Task: estimate the PBEsol result for ordered Hf0.5Zr0.25Ti0.25O2 (I-4) (+2.4% (100) biaxial strain, out-of-plane dimension fixed) (remark: doubtful).
Answer: strain energy 16.16 meV per atom

Q: What does PBE give for 19H-SiC (P3m1) (+1.5% isotropic strain within the (0001) plane)?
A: The strain energy is 8.008 meV per atom and the mean in-plane stress (negative in compression) is 8.167 GPa.